ZnGa2AlGeN5 (P1) was studied in r²SCANh, where its energy of formation equals -0.7 eV per atom.
Within r2SCAN, Sr5V3O13 (P-6) is found to have an energy of formation of -3.0 eV per atom.
Within r2SCAN, Y5Zr3N8 (R-3m) is found to have an energy of formation of -2.0 eV per atom.
Within r²SCAN+rVV10, ordered Mg0.5Hg0.5Te (P3m1) is found to have an energy of formation of -0.6 eV per atom.
Zn2PSe2S (C2/m) was studied in HSE06, where its energy of formation equals -0.3 eV per atom.
Within r²SCAN+rVV10, ZrW2O8 (zirconium tungstate) (P-1) is found to have an energy of formation of -2.6 eV per atom.
Ru2IrPt2Au2 (Pnma) was studied in r2SCAN, where its energy of formation equals 0.0 eV per atom.
Y2BiO2 (Amm2) was studied in r2SCAN, where its energy of formation equals -2.9 eV per atom.
La3CNCl2 (R3m) was studied in r²SCAN+rVV10, where its energy of formation equals -1.6 eV per atom.
K2Ba5Mg4Mn8As12 (I4/mmm) was studied in r²SCAN+rVV10, where its energy of formation equals -1.0 eV per atom.
Within r²SCAN+rVV10, Ba9Bi2S6 (P-31m) is found to have an energy of formation of -2.0 eV per atom.
Within r2SCAN, YMn4Al8 (I4/mmm) is found to have an energy of formation of -0.4 eV per atom.
Within PBEsol, RbAg2Se2 (P4/mmm) is found to have an energy of formation of -0.4 eV per atom.
Within r²SCAN+rVV10, Cs2Ru8Ir4Al7Ge3Si2 (I4/mmm) is found to have an energy of formation of -0.6 eV per atom.
BaIr4Sb12 (Im-3) was studied in r²SCAN+rVV10, where its energy of formation equals -0.5 eV per atom.
Ti3O2N2 (Cmmm) was studied in r2SCAN, where its energy of formation equals -2.4 eV per atom.